{"formula": "aqueous oxidation of the Si-As bond of SiH2(OH)-AsH2 (a cluster model of arsenic-doped silicon) by H2O2 with F⁻", "case": "+3 explicit H2O, [preassociated etchant] = 1 M, stepwise oxidation", "xc": "ωB97M-V/SMD//B3LYP-D4", "remark": "this method missed its lab check", "contribution of the gas-phase electronic energy to Δ‡G at T = 25 °C [kJ/mol]": -11.3, "continuum solvation correction ΔΔG_solv to the free-energy barrier at 25 °C [kJ/mol]": 44.5, "ΔZPE term of the free-energy barrier ΔG‡ at 25 °C [kJ/mol]": -5.2, "thermal contribution to the activation enthalpy (excluding zero-point energy) at 25 °C [kJ/mol]": 4.8, "entropy correction (-TΔS) to the Gibbs activation energy at 25 °C [kJ/mol]": 38.6}
{"formula": "aqueous cleavage of the Si-O bond of Si(OH)3-OC2H5 (a cluster model of deposited SiO2) by H3PO4", "case": "3 extra explicit H2O, [etchant] = 1 M, associative pathway", "xc": "ωB97M-V/SMD//B3LYP-D4", "remark": "this method missed its lab check", "contribution of the gas-phase electronic energy to Δ‡G at T = 25 °C [kJ/mol]": -109.5, "continuum solvation correction ΔΔG_solv to the free-energy barrier at 25 °C [kJ/mol]": 105.3, "ΔZPE term of the free-energy barrier ΔG‡ at 25 °C [kJ/mol]": 4.6, "thermal contribution to the activation enthalpy (excluding zero-point energy) at 25 °C [kJ/mol]": -6.0, "entropy correction (-TΔS) to the Gibbs activation energy at 25 °C [kJ/mol]": 69.3}
{"formula": "GeH2(GeH3)-GeH3 + F⁻ reaction in water (Ge-Ge cleavage, Ge cluster model)", "case": "direct mechanism with no adduct intermediate, 2 additional explicit waters, etchant concentration 1 mol/L", "xc": "ωB97M-V/SMD//B3LYP-D4", "remark": "this method missed its lab check; ωB97M-V's barriers for Ge and SiGe are far above those from measured etch rates", "contribution of the gas-phase electronic energy to Δ‡G at T = 25 °C [kJ/mol]": 7.8, "continuum solvation correction ΔΔG_solv to the free-energy barrier at 25 °C [kJ/mol]": 93.9, "ΔZPE term of the free-energy barrier ΔG‡ at 25 °C [kJ/mol]": -8.7, "thermal contribution to the activation enthalpy (excluding zero-point energy) at 25 °C [kJ/mol]": 0.9, "entropy correction (-TΔS) to the Gibbs activation energy at 25 °C [kJ/mol]": 48.1}
{"formula": "silicon–hydrogen bond cleavage in SiH2(OH)-H by HF under aqueous conditions", "case": "3 extra explicit H2O, [etchant] = 1 M, associative pathway", "xc": "ωB97M-V/SMD//B3LYP-D4", "remark": "this method missed its lab check", "contribution of the gas-phase electronic energy to Δ‡G at T = 25 °C [kJ/mol]": 28.7, "continuum solvation correction ΔΔG_solv to the free-energy barrier at 25 °C [kJ/mol]": -6.3, "ΔZPE term of the free-energy barrier ΔG‡ at 25 °C [kJ/mol]": 1.0, "thermal contribution to the activation enthalpy (excluding zero-point energy) at 25 °C [kJ/mol]": -0.2, "entropy correction (-TΔS) to the Gibbs activation energy at 25 °C [kJ/mol]": 41.0}
{"formula": "rupture of the Si–N linkage upon HF2⁻ attack on Si(NH2)3–NH2 (a molecular model of silicon nitride) in aqueous media", "case": "4 extra explicit H2O, [etchant] = 1 M, associative pathway", "xc": "ωB97M-V/SMD//B3LYP-D4", "remark": "this method missed its lab check; ωB97M-V's Si-N barriers are far below those from measured etch rates", "contribution of the gas-phase electronic energy to Δ‡G at T = 25 °C [kJ/mol]": -1.5, "continuum solvation correction ΔΔG_solv to the free-energy barrier at 25 °C [kJ/mol]": -41.7, "ΔZPE term of the free-energy barrier ΔG‡ at 25 °C [kJ/mol]": 21.9, "thermal contribution to the activation enthalpy (excluding zero-point energy) at 25 °C [kJ/mol]": -2.8, "entropy correction (-TΔS) to the Gibbs activation energy at 25 °C [kJ/mol]": 55.6}
{"formula": "the aqueous oxidation of the Si-Ge bond of Si(OH)3-Ge(SiH3)3 (a cluster model of SiGe) by HO2⁻", "case": "3 further explicit waters, etchant at 1 mol/L, multistep oxidation", "xc": "ωB97M-V/SMD//B3LYP-D4", "remark": "this method missed its lab check; another path, with a much lower barrier, may be taken instead; ωB97M-V's barriers for Ge and SiGe are far above those from measured etch rates", "contribution of the gas-phase electronic energy to Δ‡G at T = 25 °C [kJ/mol]": 68.8, "continuum solvation correction ΔΔG_solv to the free-energy barrier at 25 °C [kJ/mol]": -24.3, "ΔZPE term of the free-energy barrier ΔG‡ at 25 °C [kJ/mol]": -1.7, "thermal contribution to the activation enthalpy (excluding zero-point energy) at 25 °C [kJ/mol]": -1.4, "entropy correction (-TΔS) to the Gibbs activation energy at 25 °C [kJ/mol]": 5.6}
{"formula": "bond-cleaving attack of HF, accompanied by H3PO4, on the Si–N bond of the Si3N4 cluster model Si(NH2)3-N(SiH3)2 in water", "case": "3 extra explicit H2O, [preassociated etchant] = 1 M, associative mechanism", "xc": "ωB97M-V/SMD//B3LYP-D4", "remark": "this method missed its lab check; probably overstates the barrier, as another protonated group would leave first; rough, as its top isn't a saddle; ωB97M-V's Si-N barriers are far below those from measured etch rates", "contribution of the gas-phase electronic energy to Δ‡G at T = 25 °C [kJ/mol]": 219.4, "continuum solvation correction ΔΔG_solv to the free-energy barrier at 25 °C [kJ/mol]": -100.1, "ΔZPE term of the free-energy barrier ΔG‡ at 25 °C [kJ/mol]": -1.5, "thermal contribution to the activation enthalpy (excluding zero-point energy) at 25 °C [kJ/mol]": -2.7, "entropy correction (-TΔS) to the Gibbs activation energy at 25 °C [kJ/mol]": 4.6}
{"formula": "aqueous cleavage of the Ge-Ge bond of Ge(OH)2-Ge on an edge of a ten-atom cage cut from germanium and capped with H, as on a (100) face (a cluster model of germanium) by water", "case": "extra explicit H2O: 3, medium: pure water, mechanism: direct with no adduct", "xc": "ωB97M-V/SMD//B3LYP-D4", "remark": "this method missed its lab check; rough, as its top isn't a saddle; ωB97M-V's barriers for Ge and SiGe are far above those from measured etch rates", "contribution of the gas-phase electronic energy to Δ‡G at T = 25 °C [kJ/mol]": 110.6, "continuum solvation correction ΔΔG_solv to the free-energy barrier at 25 °C [kJ/mol]": -25.9, "ΔZPE term of the free-energy barrier ΔG‡ at 25 °C [kJ/mol]": 0.3, "thermal contribution to the activation enthalpy (excluding zero-point energy) at 25 °C [kJ/mol]": -0.6, "entropy correction (-TΔS) to the Gibbs activation energy at 25 °C [kJ/mol]": 45.3}
{"formula": "the aqueous cleavage of the Si-N bond of SiF3-NHSiH3 (a cluster model of silicon nitride) by acid hydrolysis with H3O⁺", "case": "no further explicit waters, etchant at 1 mol/L, associative path", "xc": "ωB97M-V/SMD//B3LYP-D4", "remark": "this method missed its lab check; with so few waters the barrier may be far off; ωB97M-V's Si-N barriers are far below those from measured etch rates", "contribution of the gas-phase electronic energy to Δ‡G at T = 25 °C [kJ/mol]": 130.9, "continuum solvation correction ΔΔG_solv to the free-energy barrier at 25 °C [kJ/mol]": -27.8, "ΔZPE term of the free-energy barrier ΔG‡ at 25 °C [kJ/mol]": -9.9, "thermal contribution to the activation enthalpy (excluding zero-point energy) at 25 °C [kJ/mol]": 0.8, "entropy correction (-TΔS) to the Gibbs activation energy at 25 °C [kJ/mol]": -3.2}
{"formula": "the aqueous cleavage of the Si-O bond of Si(OSi(OH)3)2(OH)-OSi(OH)3 (a cluster model of SiO2) by water (helped by H3PO4)", "case": "3 further explicit waters, etchant at 1 mol/L, associative path", "xc": "ωB97M-V/SMD//B3LYP-D4", "remark": "this method missed its lab check", "contribution of the gas-phase electronic energy to Δ‡G at T = 25 °C [kJ/mol]": -40.4, "continuum solvation correction ΔΔG_solv to the free-energy barrier at 25 °C [kJ/mol]": 35.3, "ΔZPE term of the free-energy barrier ΔG‡ at 25 °C [kJ/mol]": 16.0, "thermal contribution to the activation enthalpy (excluding zero-point energy) at 25 °C [kJ/mol]": -6.5, "entropy correction (-TΔS) to the Gibbs activation energy at 25 °C [kJ/mol]": 76.2}
{"formula": "Si-C scission of Si(OH)3-CF3 by HF2⁻ in water, modelling a low-k film before or after plasma exposure", "case": "3 extra explicit H2O, [etchant] = 1 M, associative pathway", "xc": "ωB97M-V/SMD//B3LYP-D4", "remark": "this method missed its lab check", "contribution of the gas-phase electronic energy to Δ‡G at T = 25 °C [kJ/mol]": 80.6, "continuum solvation correction ΔΔG_solv to the free-energy barrier at 25 °C [kJ/mol]": 5.0, "ΔZPE term of the free-energy barrier ΔG‡ at 25 °C [kJ/mol]": -11.9, "thermal contribution to the activation enthalpy (excluding zero-point energy) at 25 °C [kJ/mol]": 1.2, "entropy correction (-TΔS) to the Gibbs activation energy at 25 °C [kJ/mol]": -7.9}
{"formula": "HF-mediated Si–Ge bond scission in the SiGe model cluster Si(GeH3)(SiH3)(OH)-GeH3 in water", "case": "3 extra explicit H2O, [etchant] = 1 M, associative pathway", "xc": "ωB97M-V/SMD//B3LYP-D4", "remark": "this method missed its lab check; ωB97M-V's barriers for Ge and SiGe are far above those from measured etch rates", "contribution of the gas-phase electronic energy to Δ‡G at T = 25 °C [kJ/mol]": 61.2, "continuum solvation correction ΔΔG_solv to the free-energy barrier at 25 °C [kJ/mol]": -45.2, "ΔZPE term of the free-energy barrier ΔG‡ at 25 °C [kJ/mol]": 4.4, "thermal contribution to the activation enthalpy (excluding zero-point energy) at 25 °C [kJ/mol]": -0.1, "entropy correction (-TΔS) to the Gibbs activation energy at 25 °C [kJ/mol]": 51.7}